DFT results

a-SiO2 (4.1 OH/nm²), reaction CHO2* + H2O → HCOOH + OH* at a full inhibitor layer of HCOOH (bound by HCOOH + OH* → CHO2* + H2O; 4.1 per nm²), 1.45 nm² cell, gas at 10 Pa; transition-state theory on r2SCAN+rVV10 (remark: this method missed its lab check on layers' densities and losses; one patch of a glass that a learned potential made; the reference surface relaxed to a lower form; the slab has a lower form); activation energy for reaction out of the adsorbed state from the Arrhenius equation at 250 °C 0.21 eV; log10 of the prefactor of the reaction from the adsorbed state in s⁻¹ at 250 °C 10.4; log10 k_fwd (k_fwd in s⁻¹, adsorbed reactant) at 250 °C 8.3; log10(k_−1/s⁻¹) for the reverse step at 250 °C 6.4; E_a,des of the gaseous product at 250 °C (Arrhenius) 0.44 eV; lg(A/s⁻¹), desorption of the gaseous product, T = 250 °C 16.2
bare molybdenum(110), reaction HfCl4 → HfCl3* + Cl* at a full inhibitor layer of 3-hexyne (bound by hexyne → C6H9* + ½ H2; 3.3 per nm²), less one molecule per cell,, 1.54 nm² cell, gas at 10 Pa; transition-state theory on r2SCAN+rVV10 (remark: not checked against measurements; from a constrained structure, not a true saddle; the rate leaves out the wait in a deeper state, so may be far too fast; the top may be a constrained point on the way into the layer; with estimated vibrations); activation energy for reaction out of the adsorbed state from the Arrhenius equation at 250 °C 0.24 eV; log10 of the prefactor of the reaction from the adsorbed state in s⁻¹ at 250 °C 12.8; log10 k_fwd (k_fwd in s⁻¹, adsorbed reactant) at 250 °C 10.6; log10(k_−1/s⁻¹) for the reverse step at 250 °C -4.6; log10 γ (γ = reaction probability per collision) at 250 °C -1.8
amorphous Si3N4 with 4.3 NH2 and 4.3 NH per nm², reaction N-H* + MoO2Cl2 → N-MoO2Cl* + HCl at a full inhibitor layer of butylamine (bound by BuNH2 → C4H11N*; 1.7 per nm²), less one molecule per cell,, 1.16 nm² cell, gas at 10 Pa; transition-state theory on optB88-vdW//r2SCAN+rVV10 (remark: not checked against measurements; from a constrained structure, not a true saddle; its edge-sharing tetrahedra may be unusually reactive; one patch of a glass that a learned potential made; the products lie above the transition state; the slab has a lower form; with estimated vibrations); activation energy for reaction out of the adsorbed state from the Arrhenius equation at 400 °C 0.57 eV; log10 k_fwd (k_fwd in s⁻¹, adsorbed reactant) at 400 °C 9.0; log10 γ (γ = reaction probability per collision) at 400 °C 0.0
clean TiN(100) surface, reaction [C6H6N]* + Zr(NMe2)4 → NMe2* + [C6H6N]Zr(NMe2)3* (Zr(NMe2)4 = tetrakis(dimethylamido)zirconium) at a full inhibitor layer of aniline (bound by aniline → C6H6N* + ½ H2; 4.5 per nm²), less one molecule per cell,, 1.78 nm² cell, gas at 10 Pa; transition-state theory on optB88-vdW//r2SCAN+rVV10 (remark: not checked against measurements; an unconfirmed saddle; with estimated vibrations); activation energy for reaction out of the adsorbed state from the Arrhenius equation at 250 °C 1.48 eV; log10 k_fwd (k_fwd in s⁻¹, adsorbed reactant) at 250 °C -6.8; log10 of the forward rate per site in s⁻¹ at 250 °C, ignoring the reverse reaction -13.2
bare copper(111), reaction HfCl4 → HfCl3* + Cl* at a full inhibitor layer of 1-octanethiol (bound by OctSH → C8H17S* + ½ H2; 6.1 per nm²), 1.48 nm² cell, gas at 10 Pa; transition-state theory on r2SCAN+rVV10 (remark: not checked against measurements; from a constrained structure, not a true saddle; the inhibitors move aside, over an unknown barrier; with estimated vibrations); activation energy for reaction out of the adsorbed state from the Arrhenius equation at 250 °C 3.27 eV; log10 of the prefactor of the reaction from the adsorbed state in s⁻¹ at 250 °C 12.7; log10 k_fwd (k_fwd in s⁻¹, adsorbed reactant) at 250 °C -18.8; log10 γ (γ = reaction probability per collision) at 250 °C -33.6
a-Ta2O5 (4.7 OH/nm²), reaction [C4H9O3P]H* + MoCl5 → [C4H9O3P]MoCl4* + HCl at a full inhibitor layer of butylphosphonic acid (bound by BuPO3H2 + OH* → PC4H10O3* + H2O; 4.7 per nm²), less one molecule per cell,, 1.27 nm² cell, gas at 10 Pa; transition-state theory on optB88-vdW//r2SCAN+rVV10 (remark: not checked against measurements; from a constrained structure, not a true saddle; one patch of a glass that a learned potential made; the products lie above the transition state; the reference layer relaxed to a lower form; the slab has a lower form; with estimated vibrations); activation energy for reaction out of the adsorbed state from the Arrhenius equation at 400 °C 0.47 eV; log10 k_fwd (k_fwd in s⁻¹, adsorbed reactant) at 400 °C 9.7; log10 γ (γ = reaction probability per collision) at 400 °C -0.1
bare W(110), reaction Ru(tmm)(CO)3 → Ru(tmm)(CO)2* + CO* (Ru(tmm)(CO)3 = tricarbonyl(trimethylenemethane)ruthenium) at a full inhibitor layer of 3-hexyne (bound by hexyne → C6H9* + ½ H2; 3.4 per nm²), 1.48 nm² cell, gas at 10 Pa; transition-state theory on rev-vdW-DF2//r2SCAN+rVV10 (remark: not checked against measurements; a higher saddle may lie on the way; with estimated vibrations); activation energy for reaction out of the adsorbed state from the Arrhenius equation at 250 °C 2.65 eV; log10 k_fwd (k_fwd in s⁻¹, adsorbed reactant) at 250 °C -15.1; log10(k_−1/s⁻¹) for the reverse step at 250 °C -9.8; log10 γ (γ = reaction probability per collision) at 250 °C -29.7
a-HfO2 (6.7 OH/nm²), reaction Mo(C6H6)2 → Mo(C6H6)* + C6H6, 1.19 nm² cell, gas at 10 Pa; transition-state theory on optB88-vdW//r2SCAN+rVV10 (remark: r2SCAN+rVV10 missed its lab check on sticking probabilities; a lower path may exist; one patch of a glass that a learned potential made; the saddle covers only part of the step; the saddle may be that of another motion); activation energy for reaction out of the adsorbed state from the Arrhenius equation at 250 °C 1.58 eV; log10 k_fwd (k_fwd in s⁻¹, adsorbed reactant) at 250 °C -2.5; log10(k_−1/s⁻¹) for the reverse step at 250 °C 9.5